Calculated properties

Compound, Symmetry, System, Functional, Result, lab value
CaZnSbH, R3m, -, DFT-PBEsol, bulk modulus 47 GPa, -
β-GaN, -, "vanadium atom occupying a Ga lattice site, 1/16 substitution", DFT-r2SCAN, lattice constant a 4.506 Å; mean distance from the doped site to its 4 nearest neighbours 1.974 Å; change in volume per atom 0.515 %, -
FeMn₂S₄, Cm, "neutral Mn vacancy defect (4-fold site), 28-atom supercell", DFT-r2SCAN, density of states within about 0.4 eV of the Fermi level 0.390 states/eV per atom; spin polarisation near the Fermi level 59.67 %; net spin moment of the cell 2.557 μB; largest spin moment on one atom 4.011 μB, -
α-SnS, Pnma, "Zn substituting for Sn, 1 in 16", DFT-HSE06, computed widest gap near the Fermi level 1.450 eV; computed gap between filled and empty levels 1.450 eV, "undoped SnS (orthorhombic, Pnma): band gap 1.08 eV"
Ba₂SeH₂, P3̄m1, -, TPSS, electron effective mass 0.67 electron masses, -
BaMg, -, "film, in (101) orientation,, around 12 angstroms thick, outermost barium swapped out for lanthanum", DFT-r2SCAN, work function 3.20 eV, -
Ti₆MnP₂, P31m, -, DFT-PBEsol, density of states within about 0.4 eV of the Fermi level 0.984 states/eV per atom, -
InSe₂, -, "neutral In vacancy defect in a sheet, in the indium-rich limit, using a cell of 24 atoms", DFT-r2SCAN, formation energy 4.06 eV, -
TiVPt₃Si₅, P3m1, "Ag atom occupying a Pt lattice site (site 3 of 3), 1/9 substitution", vdW-DF-C09, density of states within about 0.4 eV of the Fermi level 0.664 states/eV per atom; spin polarisation near the Fermi level 19.63 %; net spin moment of the cell 3.442 μB; largest spin moment on one atom 1.037 μB, -
Pt₃RhAl₄, Im3̄m, -, DFT-r2SCAN, density 11.71 g/cm³; mean distance to the nearest neighbour 2.637 Å; lattice constant a 6.090 Å; mean distance from Rh to its 8 nearest neighbours 2.637 Å; mean distance from Pt to its 8 nearest neighbours 2.637 Å, -
TiPdGe, P31m, "Mn atom occupying a Ti lattice site, 1/9 substitution", DFT-r2SCAN, lattice constant a 6.599 Å; lattice constant c 3.713 Å; mean distance from the doped site to its 11 nearest neighbours 2.844 Å; change in volume per atom 0.174 %, -
Sr₂Sc₂Bi₂S, I4/mmm, -, PET-MAD-S 1.6 (machine-learned potential), volume 29.5 Å³ per atom, -